Formula  Symmetry  System  Functional  Remark  Result
triclinic CuWO4  P-1  Cr substituting for W, 1 in 4  PBEsol+U  not the ground state  total spin moment ms of the cell 4 μ_B; largest local magnetic moment (spin contribution) 0.679 μ_B
Co2FeAl  Fm-3m  Cd substituting for Al, 1 in 8  r2SCAN+rVV10  doubtful  total spin moment ms of the cell 40.91 μ_B
rhombohedral MgCN2  R-3m  Mg-site Ni (Ni(Mg)), 1 in every 16 substituted  AM05  -  total spin moment ms of the cell 1.998 μ_B; largest local magnetic moment (spin contribution) 1.406 μ_B
Si13C  Imm2  neutral Si vacancy (site 4 of 7), 28-atom cell  r2SCAN+rVV10  doubtful: the moment doesn't fit the electron count, so bands are partly filled on this k-mesh  total spin moment ms of the cell 0.997 μ_B; largest local magnetic moment (spin contribution) 0.154 μ_B
HfZr2PtSe8  P2/m  As substituting for Se (next to 2 Pt and 1 Zr), 1 in 16  r²SCAN  -  total spin moment ms of the cell 0.926 μ_B; largest local magnetic moment (spin contribution) 0.245 μ_B
rhombohedral Cs3Rb2AuBi2  R-3m  neutral Cs-site vacancy (V(Cs)) (next to 6 Bi, 2 Cs and 6 Rb), 32-atom host supercell  GGA-PBEsol  doubtful: the moment doesn't fit the electron count, so bands are partly filled on this k-mesh  total spin moment ms of the cell 0.727 μ_B; largest local magnetic moment (spin contribution) 0.041 μ_B
cubic HfFe2Ge  Fm-3m  neutral Ge-site vacancy (V(Ge)), 32-atom host supercell  r2SCAN+rVV10  doubtful: the moment doesn't fit the electron count, so bands are partly filled on this k-mesh  total spin moment ms of the cell 26.8 μ_B; largest local magnetic moment (spin contribution) 2.579 μ_B
monoclinic Mg2Ni3O8  C2/m  O-site Cl (Cl(O)) (next to 1 Mg and 2 Ni), 1 in every 16 substituted  r²SCAN  -  total spin moment ms of the cell 1 μ_B; largest local magnetic moment (spin contribution) 0.448 μ_B
orthorhombic Mg3WN4  Pmn21  W-site Ta (Ta(W)), 1 in every 4 substituted  GGA-PBEsol  -  total spin moment ms of the cell 0.989 μ_B; largest local magnetic moment (spin contribution) 0.138 μ_B
ZnAl2O4 spinel  Fd-3m  Nb substituting for Al, 1 in 8  r²SCAN  -  total spin moment ms of the cell 2 μ_B; largest local magnetic moment (spin contribution) 1.472 μ_B
triclinic Mn2RhSe4  P1  neutral interstitial H (H(i)), 35-atom host supercell  GGA-PBEsol  doubtful: the result may have an error that comes from the set-up or the analysis  total spin moment ms of the cell 0.820 μ_B
Tl4ZrS4  C2/m  Ca substituting for Tl (4-fold site), 1 in 12  optPBE-vdW  doubtful  total spin moment ms of the cell 0.377 μ_B; largest local magnetic moment (spin contribution) 0.077 μ_B
Na4BaAs2  R-3m  neutral Ba-on-Na antisite (11-fold site), 28-atom cell  r²SCAN  doubtful: the moment doesn't fit the electron count, so bands are partly filled on this k-mesh  total spin moment ms of the cell 0.778 μ_B; largest local magnetic moment (spin contribution) 0.051 μ_B
rhombohedral V2Te3  R-3c  neutral Te self-interstitial (Te(i)), 30-atom host supercell  HSE  -  total spin moment ms of the cell 0.201 μ_B; largest local magnetic moment (spin contribution) 2.558 μ_B
triclinic MgP2H10O10  P-1  P-site Ge (Ge(P)), 1 in every 4 substituted  rVV10  -  total spin moment ms of the cell 1 μ_B; largest local magnetic moment (spin contribution) 0.101 μ_B
triclinic MnVP2O8F2  P-1  neutral F-site vacancy (v(F)), 28-atom host supercell  N12  -  total spin moment ms of the cell 9.001 μ_B; largest local magnetic moment (spin contribution) 3.515 μ_B
rhombohedral B2PSb  R3m  neutral interstitial F (F(i)), 32-atom host supercell  r²SCAN  doubtful: the moment doesn't fit the electron count, so bands are partly filled on this k-mesh  total spin moment ms of the cell 0.773 μ_B; largest local magnetic moment (spin contribution) 0.075 μ_B
ScAgCr2O8  I-4m2  V substituting for Cr (site 2 of 2), 1 in 6  r²SCAN  -  total spin moment ms of the cell 1 μ_B; largest local magnetic moment (spin contribution) 0.279 μ_B
cubic Ti3InN  Pm-3m  Ti-site Rh (Rh(Ti)), 1 in every 24 substituted  r2SCAN+rVV10  doubtful: the moment doesn't fit the electron count, so bands are partly filled on this k-mesh  total spin moment ms of the cell 2.844 μ_B; largest local magnetic moment (spin contribution) 0.503 μ_B
K3FeO2  P41212  N substituting for O, 1 in 8  GGA-PBEsol  -  total spin moment ms of the cell 11.08 μ_B; largest local magnetic moment (spin contribution) 2.509 μ_B
monoclinic CuIn5Se8  C2  neutral In-site vacancy (V(In)) (site 2 of 4), 28-atom host supercell  GGA-PBEsol  doubtful  total spin moment ms of the cell 0.498 μ_B; largest local magnetic moment (spin contribution) 0.085 μ_B
trigonal ordered Ge0.75Si0.25  P3m1  Si-site P (P(Si)) (site 1 of 4), 1 in every 12 substituted  r2SCAN+rVV10  doubtful  total spin moment ms of the cell 0.250 μ_B; largest local magnetic moment (spin contribution) 0.022 μ_B
cubic Rb2NaRuF6  Fm-3m  neutral F-site vacancy (V(F)), 30-atom host supercell  HSE  -  total spin moment ms of the cell 4 μ_B; largest local magnetic moment (spin contribution) 1.549 μ_B
KNaNbOF5  P4/nmm  neutral Na vacancy, 36-atom cell  optB88-vdW  -  total spin moment ms of the cell 1 μ_B; largest local magnetic moment (spin contribution) 0.241 μ_B
sinoite (Si2N2O)  -  O-site H (H(O)), 1 in every 12 substituted  LDA  -  total spin moment ms of the cell 1 μ_B; largest local magnetic moment (spin contribution) 0.174 μ_B
triclinic CuGaCl2I2  P1  neutral I-site vacancy (V(I)) (site 2 of 2), 36-atom host supercell  r²SCAN  -  total spin moment ms of the cell 1 μ_B; largest local magnetic moment (spin contribution) 0.242 μ_B
trigonal TiP2O6F2  P-3  P-site Si (Si(P)), 1 in every 6 substituted  v2-sregTM  doubtful: the moment doesn't fit the electron count, so bands are partly filled on this k-mesh  total spin moment ms of the cell 0.558 μ_B; largest local magnetic moment (spin contribution) 0.034 μ_B
Sr2ScO3F  P4/nmm  neutral Sr vacancy (5-fold site), 28-atom cell  r²SCAN  -  total spin moment ms of the cell 2 μ_B; largest local magnetic moment (spin contribution) 0.289 μ_B
rock-salt SnSe  Fm-3m  Ir substituting for Sn, 1 in 16  LDA  doubtful: the moment doesn't fit the electron count, so bands are partly filled on this k-mesh  total spin moment ms of the cell 0.659 μ_B; largest local magnetic moment (spin contribution) 0.158 μ_B
AgNCO  Cmcm  Cl substituting for O, 8.33% Cl  HISS  doubtful  total spin moment ms of the cell 1 μ_B
rhombohedral Sc2MnTiO6  R3  Ti-site vanadium, 1 in every 4 substituted  r2SCAN+rVV10  -  total spin moment ms of the cell 21 μ_B; largest local magnetic moment (spin contribution) 4.199 μ_B
orthorhombic Cr2TiO4  Fddd  neutral O self-interstitial (O(i)), 28-atom host supercell  MGGAC  -  total spin moment ms of the cell 0.007 μ_B; largest local magnetic moment (spin contribution) 3.557 μ_B